First-principles data

DFT-PBEsol predicts that randomly distributed substitutional Si on Zr sites in orthorhombic zirconium silicide (ZrSi2) [Cmcm, no. 63] (Zr-site fraction 35%, overall site fraction 11.8/100) (remark: the lattice partly rebuilt itself on relaxing; not fully relaxed) has a typical Zr–Zr nearest-neighbor distance of 3.55 Å, a typical interatomic distance from zirconium to the closest silicon atom of 2.68 Å and a typical Si–Si nearest-neighbor distance of 2.41 Å.